Task: estimate the LAK result for LaIrSiC in No. 129.
Answer: formation energy from the elements -0.78 eV/atom

Q: What does PBEsol give for TiMo₂VSi₄ in No. 25?
A: The formation energy from the elements is -0.41 eV/atom.